DFT results

bare Cu(111) versus hydroxylated monoclinic HfO2(-111), with 2.3 terminal OH and 2.3 bridging OH per nm², initial uptake of HfCl4 with no inhibitor, partial pressure of the precursor: 10 Pa; transition-state theory on rev-vdW-DF2//r2SCAN+rVV10 (no better than guessing on published processes) (remark: this method missed its lab check on sticking probabilities; first steps on ideal surfaces, not a film's selectivity; the limits are for a further step that takes 1 s or no time; this approach missed its lab check on selectivity; uptake on crystalline HfO2 may be too high); lower limit of log10 of the uptake rate on Cu(111) over that on crystalline HfO2 (150 °C): -8.8; lower limit of log10 of the uptake rate on Cu(111) over that on crystalline HfO2 (250 °C): -10.2; lower limit of log10 of the uptake rate on Cu(111) over that on crystalline HfO2 (350 °C): -11.1; upper limit of log10 of the uptake rate on Cu(111) over that on crystalline HfO2 (150 °C): 0.0; upper limit of log10 of the uptake rate on Cu(111) over that on crystalline HfO2 (250 °C): 0.0; upper limit of log10 of the uptake rate on Cu(111) over that on crystalline HfO2 (350 °C): -0.1